Computed values

r2SCAN+rVV10 predicts that a polar o-phase (Pca21) HfO2 (011) film with 8 layers of metal ions and vacuum on both sides (1 adsorbed H2O per face in a 37 Å² cell, negative face given 1 H⁺ taken from the positive face, polar direction c) (remark: not checked against measurements) has an effective coordination number (ECoN) of cation layer 7 from the positive polar face of 6.7 and an effective coordination number (ECoN) of cation layer 8 from the positive polar face of 5.8.